Calculated properties

Formula, Symmetry, Theory, Shear modulus of elasticity [GPa], E-modulus [GPa]
Ba2HfTe4, "Pbam, no. 55", r²SCAN+rVV10, 19, 47
Fe4GaSb, "P-62m, no. 189", GGA-PBEsol, 41, 102
RbHTe2O6F2, "P1, no. 1", r²SCAN+rVV10, 12, 31
RhPd3Si2, Pn-3m, r²SCAN, 70, 187